cubic NbFr<sub>2</sub>Br<sub>6</sub> (110) in Fm-3m, 3.8 Å film by DFT (PBEsol) → vacuum work function 4.06 eV
CoRu<sub>4</sub>, (0001) slab, about 11 Å thick ({111} on the underlying cubic axes), with Fe for the outermost Ru by DFT (PBEsol) → vacuum work function 4.72 eV